DFT results

| Formula | Case | Method | Remark | Result |
|---|---|---|---|---|
| gas-phase reaction Zn(dmap)2 + H2O → Zn(OH)(dmap) + Hdmap | dmap: 1-dimethylamino-2-propoxo | r²SCAN-D4//PBE0-D3(BJ) | not checked against measurements; the saddle lies below the separated products; the reactants first form a complex; the barrier from the reactants' complex may be much higher | activation enthalpy at 298 K (one step, from separated reactants) -36.9 kJ/mol |
| aqueous [Cu(CN)4]³⁻ | tetrahedral, singlet, ligand bound by 4 C; ligand, in any protonation state: cyanide | ωB97M-V/SMD//B3LYP-D4 with 12 explicit outer waters | - | total intrinsic atomic orbital charge on the outer waters -0.51 e |
| 4H-SiC | Hf_{C}, 2b site, CN = 4 (Si), d_avg = 1.88 Å | DD-RSH-CAM | - | distance from the Hf atom to its nearest neighbour, C (charge +3) 2.18 Å; displacement of the Hf atom from the lattice site (charge +3) 1.54 Å; distance from the Hf atom to its nearest neighbour, C (charge +2) 2.18 Å; displacement of the Hf atom from the lattice site (charge +2) 1.50 Å; distance from the Hf atom to its nearest neighbour, C (charge +1) 2.23 Å; displacement of the Hf atom from the lattice site (charge +1) 1.45 Å |
| elementary step CHCHO* + * → CHCO* + H* on W(110) | - | optB88-vdW//rev-vdW-DF2 | not checked against measurements | reaction energy (each species adsorbed separately) -0.54 eV |
| Ge(100)-2×1 saturated with one OH and one H per dimer (OH groups aligned on one side of the row) | band of the N-C stretch of CH3 bonded to N (mixed with the C-C stretch of CH3 bonded to C; skeletal bend at Hf bonded to three N and O; the lower in wavenumber of 2 such; one mode per cell) at the reacting site after the step O-H* + Hf(NEtMe)4 → O-Hf(NEtMe)3* + HNEtMe, in-plane cell area of 1.3 nm² | PBEsol | not checked against measurements; the product may have lower forms; rough, from few k-points | infrared intensity (per cell, summed over both in-plane directions) 59 km/mol |
| amorphous HfO2 on amorphous InGaZnO4 | O atom (bonded to 1 Ga at 1.83 Å and 2 In at 2.02 to 2.21 Å; 2.8 Å from the defect's centre; 5.1 Å into the amorphous InGaZnO4 from the interface) at an O vacancy (charge +2; 5.2 Å into the amorphous InGaZnO4 from the interface) in a stack | HSE06 ΔSCF | atoms' shifts narrowly missed their lab check; one small model of the interface; includes a wider rearrangement of the stack; atoms move off their sites | core-level O 1s binding-energy shift (relative to the same atom without the defect) 0.94 eV |
| gas-phase dissociative ionization e⁻ + SnMe2(OMe) → SnMe(OMe) + CH3⁺ + 2 e⁻ | - | PBE0-D3(BJ)//ωB97X-D3(BJ) | not checked against measurements | thermochemical threshold energy at 0 K 11.27 eV |
| amorphous indium zinc oxide (1:1 In:Zn) with one O replaced by N | on a threefold-coordinated O site with In neighbors at 2.08, 2.12 and 2.15 Å in the pristine host | DD-PBE0 | a learned potential made the glass; not checked against measurements, and a related check on crystals missed; a single hole may be bound too weakly; one site in one model; may include the glass's own relaxation | transition level below conduction band (0/-1) 0.62 eV; transition level above valence band (0/-1) 1.99 eV |